{"formula": "(101)-oriented InPd4Y5 surface", "sg": "#123", "case": "6.9 Å film", "xc": "GGA-PBEsol", "work function Φ [eV]": 3.88}
{"formula": "HfZr2Ag", "sg": "P4/mmm", "case": "(110) surface, 11.1 Å film", "xc": "r²SCAN", "work function Φ [eV]": 3.82}
{"formula": "(110)-oriented Pd5Rh surface", "sg": "#123", "case": "7.7 Å film", "xc": "OFR2", "work function Φ [eV]": 5.08}
{"formula": "NiSc", "case": "film, in (110) orientation,, about 9 Å thick, with Pt for the outermost Ni", "xc": "HSE", "work function Φ [eV]": 3.64}